First-principles data

formula & space group & case & method & elastic strain energy [meV per atom] & axial stress under uniaxial loading (tensile positive) [GPa] \\
\hline
Ga4P2AsSb & P3m1 & +2% [1-100] uniaxial strain, lateral dimensions fixed & r2SCAN & 3.536 & 2.489 \\